Computed values

Q: What does r2SCAN+SOC give for Nb substituting for Au in Au (Fm-3m) (1 in 27)?
A: The N(E) within ~0.4 eV of E_F is 0.456 states/eV per atom.

Q: What does GGA-PBEsol give for Cr_Ge in Hf₂Ge (I4/mcm, no. 140) (1 in every 8 substituted)?
A: The N(E) within ~0.4 eV of E_F is 0.744 states/eV per atom, the spin polarization ratio near the Fermi energy is -0.31 %, the total magnetic moment per cell is 0.593 Bohr magnetons and the max. atomic spin moment m_s is 0.387 Bohr magnetons.

Task: estimate the GGA-PBEsol result for Au₂Cu (P6̄2m, no. 189).
Answer: N(E) within ~0.4 eV of E_F 0.323 states/eV per atom

Q: What does r²SCAN give for a neutral Zn interstitial in BaSrZn2SiSn (P3m1) (24-atom cell)?
A: The N(E) within ~0.4 eV of E_F is 0.304 states/eV per atom.